With ωB97X-D3(BJ), we obtain for the pre-reactive complex in the gas-phase reaction of HfI4 with SiH3OH to give Hf(OSiH3)I3 and HI (singlet; second reactant: a molecular model of a lone silanol, in its smallest model; surface modeled: silica) an entropy at 298 K and 1 bar relative to the separated reactants of -145.9 J/(mol K) and a total Hirshfeld charge on the first reactant's atoms of -0.14 e.
Calculations on an O atom (bonded to 1 In, 2 Ga and 1 Zn at 1.86 to 2.41 Å) in a-InGaZnO4 at a low density of 4.75 g/cm³ (no defects, quench #6) with HSE06 on r²SCAN geometries (remark: such values missed their lab check; a learned potential made the glass) yield a quadrupole coupling C_Q of ¹⁷O of 2.90 MHz.
With r²SCAN-D4//ωB97X-D3(BJ), we obtain for the gas-phase reaction Al(CH3CH(CH3)O)(CH3)2 + Si(O)(OSiH3)3 → Al(CH3C(CH3)O)(CH3)2 + Si(OH)(OSiH3)3 (second reactant: a molecular model of a non-bridging oxygen, which is an Si-O radical; surface modeled: silica) (remark: not checked against measurements; the pair has a much lower bound form, so the molecule may stay on the site instead) a reaction enthalpy at 298 K of -127.8 kJ/mol.
With scalar-relativistic CCSD(T), we obtain for an isolated Li⁰–Hg⁰ atom pair (lowest-energy state found, with respect to the isolated atoms) (remark: not checked against measurements) an interaction energy (0.7 Å apart) of 145.9 eV, an interaction energy (0.8 Å apart) of 93.22 eV, an interaction energy (0.9 Å apart) of 60.67 eV, an interaction energy (1 Å apart) of 40.04 eV, an interaction energy (1.1 Å apart) of 26.92 eV and an interaction energy (1.2 Å apart) of 18.46 eV.
Calculations on the gas-phase dissociative electron attachment e⁻ + Ru(allyl)(CO) → Ru(CO) + allyl⁻ with B2GP-PLYP-D3(BJ)//ωB97X-D3(BJ) (remark: not checked against measurements) yield a thermochemical threshold energy at 0 K of 2.55 eV.
With optB88-vdW on rev-vdW-DF2 geometries, we obtain for an ordered monolayer of the carboxylic acid C13H26O2 (R-COOH → RCOO* + ½ H2, R = dodecyl) on clean TiN(100) surface (3.74 × 10¹⁴ molecules/cm², 1 per cell) (remark: not checked against measurements) a reaction energy per molecule (from the uncoated surface and the gas, negative if favourable) of -3.79 eV.
With RPBE//rev-vdW-DF2, we obtain for SiH(CH3)2* → SiHCH3* + CH3* on Cu(111) an activation barrier from the adsorbed reactant of 1.44 eV.
Calculations on the reaction Al(EtCp)Cl2* → AlCl2* + (EtCp)* on Al/Ir-terminated IrAl(110) with rev-vdW-DF2 yield a Al-C distance in the transition state (breaking bond) of 3.06 Å, a magnitude of the transition state's imaginary frequency (rigid slab) of 120 cm-1, a net Bader charge on the adsorbate in the transition state of 0.04 e and a zero-point correction to the forward barrier of -0.04 eV.